| formula | space group | case | method | remark | result |
|---|---|---|---|---|---|
| Zn8SbP7Se8S16 | #8 | - | G0W0 with spin-orbit coupling | - | computed electronic band gap 2.38 eV |
| Zr27Ti26GeC54 | #2 | - | r²SCAN | - | mass per unit volume 5.86 g/cc; signed distance to the hull of all other phases (positive above) 103 meV/atom; cohesive energy 7.26 eV/atom; density of states at the Fermi level 0.13 per eV per atom |
| MgTlAs | #129 | - | optB86b-vdW | - | formation enthalpy -0.35 eV/atom |
| LuMoO4 | #15 | (010)-oriented surface | r2SCAN+rVV10 | with the H2O split | ΔΔE_ads(CO − H2O) at a metal/metalloid ion site 0.70 eV; H2O adsorption energy at a metal or metalloid cation site -1.22 eV |
| calcium pyrosulfate (CaS2O7) | #14 | - | r²SCAN | - | K0 8 GPa |
| Ag3InF7 | C2/c | - | r2SCAN+rVV10 | - | K0 64 GPa |
| Zr2Ni3Al5 | #160 | - | r²SCAN | - | elastic shear modulus 92 GPa; elastic modulus (E) 228 GPa |
| BaSrGdBiO6 | #2 | - | r²SCAN | the magnetic order is undecided | net magnetic moment μ 0.00 μB per atom |
| InZr7N8 | Fm-3m | - | r²SCAN | - | mass per unit volume 7.39 g/cc; signed distance to the hull of all other phases (positive above) 169 meV/atom; cohesive energy 6.63 eV/atom; density of states at the Fermi level 0.35 per eV per atom |
| Y3Ni6Ge2 | #229 | - | r²SCAN | - | current spin polarisation (positive for majority spin) 0.00 %; lowest Drude plasma frequency in any crystal direction 1.34 eV; ωp (maximum over directions) 1.34 eV; resistivity × mean free path (ρλ) 63.8 10⁻¹⁶ Ω m²; resistivity times electron mean free path along the axis where the product is smallest 63.8 10⁻¹⁶ Ω m²; ρλ figure of merit along the least favorable axis 63.8 10⁻¹⁶ Ω m² |
| Y4InTe3 | #221 | - | r2SCAN+rVV10 | - | net magnetic moment μ 0.00 μB per atom |
| SbSeS5 | #1 | - | HSE | - | computed electronic band gap 2.38 eV |
| AgZn2BO4 | #121 | - | HSE | - | net magnetic moment μ 0.00 μB per atom |
| perovskite CaTcO3 | - | - | r²SCAN | - | mass per unit volume 5.33 g/cc; signed distance to the hull of all other phases (positive above) -56 meV/atom; cohesive energy 5.81 eV/atom |
| SrSiTeO6 | #149 | - | r2SCAN+rVV10 | - | mass per unit volume 4.93 g/cc; signed distance to the hull of all other phases (positive above) -4 meV/atom; cohesive energy 5.30 eV/atom |
| FeAl6 | #63 | - | r²SCAN | - | cell volume per atom 14.6 Å³ per atom |